At the r2SCAN+rVV10 level, a surface W atom (bonded to 10 W, and to C of the adsorbate; level with the adsorbate-free surface's top heavy atom) beside reacted SiMe2(NMe2)2 (split into C5H15N2Si (on W) and CH3 (on W)) on bare W(110) surface (coverage = 0.88/nm2) (remark: other products may be lower) shows a shortest W–W bond of 2.67 Å, a largest bond length d(W–W) of 3.17 Å and a W–C bond length to the adsorbate of 2.27 Å.